Simulation summary

ordered In₀.₆Al₀.₃Ga₀.₁P (Pm, #6), -4.5% biaxial strain in the (100) plane, other dimensions held by MACE-MPA-0 (machine-learned potential) -> energy relative to the unstrained cell 61.48 meV/atom, mean in-plane stress, positive in tension -9.751 GPa
Sr2Cu2SiGe5 (Amm2) by DFT (r2SCAN) -> formation energy -0.3 eV per atom
AgBrOPb (P4/nmm, #129), at 3 GPa by r²SCAN+rVV10 -> volume 23 Å³ per atom
In6S2Se2Te5 (C2/m), on the lattice of Sb6S2Se2Te5 by r²SCAN+D3(BJ) -> density of states within about 0.4 eV of the Fermi level 0.225 states/eV per atom